shorted metal-ferroelectric-metal structure of Pca2_1 Hf0.5Zr0.5O2(001) with Ti-terminated TiN(111) as top and bottom electrodes, thickness 8 cation planes, ordered alloy, rock-salt TiN strained to the film's in-plane lattice, abrupt single-domain, P relative to the cubic fluorite reference, Nb in place of the metal of the top interface's first electrode plane, P oriented away from the top interface
functional: PBEsol on r2SCAN+rVV10 geometries
remark: not checked against measurements; the film became distorted at an interface; the reference film became distorted at an interface
shift of the top interface's electron barrier from the unmodified interface's: 0.06 eV